Relaxed structures from a DFT study of the reaction O-SnI3* + H2O → O-SnI2(OH)* + HI (co-reactant's ligand exchange; following O-H* + SnI4 → O-SnI3* + HI; the grafted Sn is bonded to one O and two OH of the surface) on hydroxylated β-Ga2O3(010), with 5.8 terminal OH and 5.8 bridging OH per nm²

They can include metastable forms and reference structures, such as a clean host or a free molecule. Learned potentials proposed many of the starting structures, and made any amorphous part.

A slab (Ga48H32I2O89Sn), relaxed in r2SCAN+rVV10 with the first 64 atoms held:
172
Lattice="11.595 0 0 -2.9132 11.8541 0 0 0 30" pbc="T T F"
H 0.086 2.013 6
H 5.876 2.017 6.003
H 3.481 5.823 6.08
H 9.279 5.826 6.08
H 0.776 6.104 6.14
H 6.575 6.106 6.142
H 3.143 9.469 6.338
H 8.938 9.467 6.337
O 2.661 6.245 6.366
O 8.458 6.245 6.366
O -0.102 5.953 6.536
O 5.697 5.956 6.538
O 8.56 10.249 6.75
O 2.764 10.25 6.752
O -0.211 1.915 6.909
O 5.583 1.913 6.912
H -0.789 7.461 7.334
H 5.008 7.463 7.335
H 4.661 0.448 7.402
H 10.461 0.448 7.402
H -1.98 11.414 7.382
H 3.818 11.414 7.382
H 4.384 3.201 7.571
H 10.173 3.206 7.567
Ga 0.117 4.928 8.009
Ga 5.914 4.929 8.009
Ga 2.827 6.977 7.999
Ga 8.624 6.977 8
O 1.466 0.061 8.066
O 7.262 0.062 8.067
O -1.32 7.886 8.054
O 4.476 7.888 8.054
O 1.3 11.826 8.138
O 7.098 11.827 8.137
O 1.547 3.789 8.156
O 7.344 3.789 8.156
O 4.306 3.982 8.152
O 10.102 3.982 8.155
O 1.374 8.075 8.206
O 7.172 8.075 8.206
Ga 1.709 9.922 8.244
Ga 7.506 9.922 8.244
Ga 1.116 1.959 8.26
Ga 6.912 1.959 8.261
Ga 2.921 4.041 9.534
Ga 8.717 4.042 9.535
Ga 4.236 1.048 9.644
Ga 10.034 1.049 9.644
O 2.686 2.036 9.598
O 8.483 2.036 9.598
O 0.06 5.902 9.586
O 5.857 5.903 9.587
O 2.857 5.961 9.554
O 8.654 5.961 9.554
Ga -0.03 7.827 9.558
Ga 5.768 7.827 9.558
O 0.17 9.834 9.603
O 5.967 9.835 9.604
Ga -1.381 10.825 9.586
Ga 4.416 10.825 9.586
O 2.834 9.941 9.747
O 8.632 9.941 9.747
O 0.026 1.931 9.768
O 5.823 1.93 9.769
O 4.152 3.98 11.045
O -1.291 7.881 11.039
O 4.505 7.884 11.044
O 1.537 3.849 11.129
O 7.341 3.85 11.138
O 9.938 3.981 11.068
Ga -0.045 4.841 11.074
Ga 5.767 4.84 11.077
Ga 2.897 7.01 11.06
Ga 8.698 6.999 11.073
O 1.328 8.014 11.137
O 7.13 8.012 11.133
O 10.074 0.047 11.187
O 4.274 0.051 11.189
Ga 1.324 1.87 11.222
Ga 7.131 1.874 11.216
Ga 1.546 9.996 11.209
Ga 7.35 9.992 11.211
O -1.402 11.819 11.155
O 4.397 11.813 11.155
Ga 2.972 4.047 12.543
Ga 8.781 4.046 12.61
O 0.033 5.89 12.584
O 5.837 5.898 12.586
O 2.809 5.965 12.575
O 8.616 5.972 12.597
Ga -0.124 7.817 12.563
Ga 5.686 7.812 12.555
O 0.098 9.814 12.64
O 5.892 9.792 12.649
Ga 4.352 1.074 12.728
Ga 10.149 1.058 12.735
O 0.164 1.928 12.746
O 5.973 1.918 12.74
O 8.571 2.047 12.653
O 2.772 2.066 12.663
O 2.709 9.936 12.74
O 8.513 9.943 12.738
Ga -1.473 10.819 12.712
Ga 4.324 10.804 12.704
O 4.266 4.033 14
O 4.397 7.836 14.042
O -1.392 7.882 14.021
O 10.007 4.01 14.094
Ga 0.007 4.861 14.101
Ga 5.876 4.878 14.113
Ga 2.794 6.981 14.097
Ga 8.63 6.977 14.132
O 1.249 7.962 14.142
O 7.065 7.963 14.133
Ga 7.239 1.87 14.231
O 1.601 3.902 14.161
O 7.424 3.907 14.163
Ga 1.446 9.983 14.219
Ga 7.256 9.959 14.23
O 10.071 0.016 14.25
O 4.285 0.058 14.264
Ga 1.397 1.895 14.268
O -1.426 11.835 14.264
O 4.371 11.794 14.263
Ga 3.135 4.018 15.46
Ga 5.572 7.822 15.486
Ga -0.249 7.859 15.518
O 5.829 2.033 15.592
O 8.579 2.113 15.609
O 0.115 5.946 15.59
O 2.805 5.902 15.623
O 5.92 5.948 15.621
O 0.071 9.721 15.574
O 5.837 9.654 15.622
O 0.03 1.961 15.666
O 2.8 2.189 15.651
Ga 8.844 4.009 15.67
O 8.693 5.97 15.682
O 2.757 9.841 15.722
O 8.559 9.881 15.722
Ga 10.015 1.015 15.819
Ga 4.245 1.061 15.823
Ga -1.391 10.801 15.808
Ga 4.393 10.779 15.816
H -0.096 2.771 16.204
H -0.362 5.476 16.314
H 6.195 2.513 16.351
H 3.281 6.354 16.353
H 9.232 6.455 16.364
H 2.22 10.197 16.46
H 8.026 10.247 16.467
O 10.331 4.025 16.867
O 4.267 4.201 17.03
O 7.28 4.047 17.142
O 4.541 7.284 17.13
O -1.177 7.534 17.068
O 4.478 0.081 17.318
O 7.314 11.822 17.275
O -1.208 11.541 17.434
O 4.499 11.55 17.437
H -1.54 8.303 17.517
Sn 5.863 5.515 17.601
H 0.89 0.115 17.725
H 6.451 11.672 17.694
H 0.687 11.761 17.703
H 3.622 11.825 17.739
H 4.007 3.678 17.802
H 10.131 4.147 17.799
H 4.449 7.94 17.833
H 7.517 3.511 17.91
I 7.448 7.54 18.629
I 5.211 4.528 20.108

A slab (Ga48H32I2O89Sn), relaxed in r2SCAN+rVV10 with the first 64 atoms held:
172
Lattice="11.595 0 0 -2.9132 11.8541 0 0 0 30" pbc="T T F"
H 0.086 2.013 6
H 5.876 2.017 6.003
H 3.481 5.823 6.08
H 9.279 5.826 6.08
H 0.776 6.104 6.14
H 6.575 6.106 6.142
H 3.143 9.469 6.338
H 8.938 9.467 6.337
O 2.661 6.245 6.365
O 8.458 6.245 6.366
O -0.102 5.953 6.536
O 5.697 5.956 6.537
O 2.764 10.25 6.752
O 8.56 10.249 6.75
O -0.211 1.915 6.909
O 5.583 1.913 6.912
H -0.789 7.461 7.335
H 5.008 7.463 7.335
H 4.661 0.448 7.402
H 10.461 0.448 7.402
H -1.98 11.414 7.382
H 3.818 11.414 7.382
H 4.384 3.201 7.571
H 10.173 3.206 7.567
Ga 0.117 4.928 8.009
Ga 5.914 4.929 8.009
Ga 2.827 6.977 7.999
Ga 8.624 6.977 8
O 1.466 0.061 8.066
O 7.263 0.061 8.067
O -1.32 7.886 8.054
O 4.477 7.888 8.054
O 1.3 11.826 8.139
O 7.098 11.827 8.137
O 1.547 3.789 8.156
O 7.344 3.789 8.156
O 4.306 3.982 8.152
O 10.102 3.982 8.155
O 1.374 8.075 8.207
O 7.172 8.075 8.207
Ga 1.709 9.922 8.244
Ga 7.506 9.922 8.243
Ga 1.116 1.959 8.26
Ga 6.912 1.959 8.261
Ga 2.921 4.041 9.534
Ga 8.717 4.042 9.535
Ga 4.236 1.048 9.645
Ga 10.034 1.049 9.644
O 2.686 2.036 9.598
O 8.483 2.036 9.598
O 0.06 5.902 9.586
O 5.857 5.903 9.587
O 2.857 5.961 9.554
O 8.654 5.961 9.555
Ga -0.029 7.827 9.558
Ga 5.768 7.827 9.558
O 0.17 9.835 9.603
O 5.967 9.835 9.604
Ga -1.381 10.825 9.586
Ga 4.416 10.825 9.586
O 2.834 9.941 9.747
O 8.632 9.941 9.747
O 0.026 1.931 9.768
O 5.823 1.93 9.769
O -1.285 7.882 11.042
O 1.539 3.852 11.13
O 7.336 3.855 11.133
O 4.149 3.987 11.052
O 9.941 3.978 11.058
Ga -0.043 4.834 11.064
Ga 5.761 4.855 11.091
Ga 2.906 6.999 11.074
Ga 8.698 7.012 11.064
O 4.514 7.874 11.054
O 1.335 8.011 11.139
O 7.127 8.009 11.141
O 4.276 0.047 11.186
O 10.068 0.045 11.184
Ga 1.327 1.868 11.219
Ga 7.123 1.875 11.214
Ga 1.553 9.992 11.21
Ga 7.345 9.987 11.213
O -1.399 11.813 11.156
O 4.391 11.817 11.155
O 2.764 2.058 12.648
Ga 2.97 4.052 12.555
Ga 8.763 4.056 12.576
O 0.055 5.896 12.567
O 5.837 5.885 12.615
O 2.834 5.977 12.604
O 8.616 5.971 12.58
Ga -0.106 7.813 12.559
Ga 5.676 7.807 12.595
O 5.9 9.799 12.639
Ga 4.346 1.078 12.718
Ga 10.14 1.066 12.723
O 0.158 1.921 12.731
O 5.958 1.943 12.737
O 8.564 2.066 12.652
O 0.098 9.799 12.651
O 2.712 9.932 12.741
O 8.514 9.934 12.741
Ga -1.474 10.81 12.709
Ga 4.328 10.801 12.702
O 4.25 3.973 14.014
O 10.037 4.035 14.039
O -1.387 7.828 14.018
O 1.579 3.859 14.15
Ga 0.044 4.871 14.071
Ga 2.87 7.014 14.138
Ga 8.611 6.963 14.117
O 4.443 7.887 14.08
O 4.271 0.05 14.243
O 10.075 0.034 14.24
Ga 7.218 1.897 14.222
O 7.421 3.926 14.181
Ga 5.837 4.871 14.157
O 1.266 7.953 14.18
O 7.072 7.957 14.163
Ga 1.446 9.972 14.222
Ga 7.244 9.972 14.224
O 4.363 11.83 14.236
Ga 1.392 1.88 14.251
O -1.432 11.825 14.26
Ga 3.138 3.986 15.488
Ga -0.281 7.882 15.52
O 5.834 2.043 15.644
O 8.584 2.139 15.603
O 2.8 2.158 15.642
Ga 8.937 3.995 15.581
O 2.699 5.845 15.588
O 0.142 5.939 15.627
O 5.63 5.9 15.636
Ga 5.648 7.873 15.61
O 0.044 9.721 15.585
O 5.844 9.742 15.574
O 0.028 1.942 15.653
O 8.649 5.93 15.683
O 2.731 9.91 15.72
O 8.55 9.886 15.732
Ga 4.246 1.039 15.803
Ga 10.009 1.005 15.816
Ga -1.412 10.818 15.819
Ga 4.382 10.809 15.79
H 1.759 5.924 15.877
H -0.069 2.752 16.194
H -0.365 5.41 16.316
H 9.253 6.409 16.326
H 6.335 2.077 16.476
H 8.005 10.242 16.471
H 2.199 10.277 16.458
O 10.415 4.074 16.799
O -1.317 7.513 17.016
O 4.218 7.576 16.99
O 3.969 4.278 17.204
H 7.591 7.136 17.18
O 4.457 0.073 17.313
O 7.306 11.85 17.293
O 6.707 7.485 17.353
O -1.219 11.55 17.446
O 4.473 11.662 17.375
H -1.665 8.284 17.474
H 0.88 0.116 17.747
H 10.156 4.1 17.725
Sn 5.326 5.894 17.65
H 4.197 8.241 17.691
H 6.442 11.7 17.709
H 0.66 11.767 17.696
H 3.592 11.804 17.749
H 4.028 3.538 17.82
I 7.277 3.946 18.288
I 4.424 6.228 20.192
